Computed values

crystal; symmetry; system; functional; remark; result; observed
ordered Ta0.5Nb0.5W; Imm2, orthorhombic; -; TASK; -; "DOS near EF (about ±0.2 eV) 0.632 states/eV per atom; mean Fermi velocity ⟨vF⟩ 6.106 10⁵ m/s"; -
ordered In0.5Al0.5; P-1, triclinic; in the unit cell of InSn; hybrid DFT (HSE06); -; "DOS near EF (about ±0.2 eV) 0.452 states/eV per atom; mean Fermi velocity ⟨vF⟩ 13.40 10⁵ m/s"; -
In2GaAs3; Imm2, orthorhombic; -; PET-OMAD-S (machine-learned potential); -; average volume per atom 26.3 Å^3/atom; -
TiPd2Sn; I4/mmm, tetragonal; -; DFT (PBEsol); -; "single-crystal elastic constant C13 161.3 GPa; single-crystal elastic constant C33 195.6 GPa; single-crystal elastic constant C44 70.58 GPa; free-carrier plasma energy averaged over all directions 2.849 eV; ωp (basal plane) 2.856 eV; bare c-axis plasma frequency ωp,c 2.835 eV"; -
bismuth tellurobromide; P63mc, hexagonal; -; HSE06+D3(BJ); -; calculated band-gap energy 1.70 eV; BiTeBr (CdI2 type, P3m1): band gap 0.6 eV (approximate value)
cuprous chromite; Cmcm, orthorhombic; uniaxial strain ε = -3% along [100]; DFT (PBEsol); -; "cell length a 2.869 Å; lattice constant b 4.948 Å; c-axis lattice parameter 11.58 Å; D_calc 5.961 g/cm3; mean nearest-neighbour distance 1.868 Å; min. Cu–1NN distance 1.838 Å"; -
Ta3Mo2; I4/mmm, tetragonal; -; hybrid DFT (HSE06); -; ΔEf -0.19 eV per atom; -
BaV2PdO8; P-3, trigonal; -; DFT (r2SCAN); without LO-TO splitting; highest optical phonon frequency at Γ 944 cm-1; -
TaPtSe3Te; Cm; -; r2SCAN+D3(BJ); -; "cell length a 14.01 Å; lattice constant b 3.639 Å; c-axis lattice parameter 6.154 Å; D_calc 8.708 g/cm3; mean nearest-neighbour distance 2.543 Å; β (conventional cell) 115.8 degrees"; -
CdZnSSe; P-6m2, hexagonal; -; mBEEF; -; ΔEf -0.42 eV per atom; -
Pb3SiCl2; C2/m, monoclinic; -; hybrid DFT (HSE06); -; average volume per atom 31.1 Å^3/atom; -
CdIn2Se2Te2; C2, monoclinic; -; DFT (r2SCAN); doubtful; static εr 10.9; -
V3C2N; Immm, orthorhombic; +1.5% equibiaxial strain in (001), other strain components zero; PBEsol+DMFT; -; "largest paramagnetic-state d-shell local moment at long times 0.222 μ_B; largest instantaneous d-electron local moment 1.751 μ_B; quasiparticle mass renormalization 1.304"; -
Li2TlAsBr6; R-3, rhombohedral; -; DFT (PBEsol); -; electron band mass 0.58 mₑ; -
MgPt2In; I4/mmm, tetragonal; +1.5% biaxial strain parallel to (001); DFT (r2SCAN); -; average volume per atom 16.7 Å^3/atom; -
Mg3Pt2AuGa3; P-62m, hexagonal; -; hybrid DFT (HSE06); -; ΔEf -0.65 eV per atom; -